Calculated properties

| compound | case | method | remark | log₁₀ of the equilibrium fractional surface coverage of the undissociated molecule at 250 °C, reactions excluded |
|---|---|---|---|---|
| SiOCH model surface of methylated a-SiO2 (2.8 Si-CH3/nm², 1.4 OH/nm²) | bis(ethylcyclopentadienyl)ruthenium adsorbed on a full inhibitor layer of butyltrihydroxysilane (bound by Si(nBu)(OH)3 → SiC4H11O3* + H*; 2.8 per nm²), less one molecule per cell,, A = 1.45 nm², P = 10 Pa | transition-state theory on HSE06-D3(BJ)//r2SCAN+rVV10 | not checked against measurements; one patch of a glass that a learned potential made; the slab may have a lower form; with estimated vibrations | -5.9 |